First-principles data

r²SCAN gives a Ga atom (bonded to 4 O; 3.22 Å from the defect) at an O vacancy holding one H (charge -1; as H on metal; the missing O was bonded to 2 In, 1 Ga and 1 Zn; nearest metals In at 2.1 Å, Ga at 2.1 Å, Zn at 2.2 Å, In at 2.3 Å and Zn at 3.3 Å) in amorphous InGaZnO<sub>4</sub> (remark: such values missed their lab check; a learned potential made the glass; it may ionize in a larger cell; metals trap two of the electrons, and in HSE06 such forms are almost never as stable as charge +1) a NQCC C_Q for Ga-71 of -20.2 MHz and an electric-field-gradient (EFG) asymmetry η of 0.71.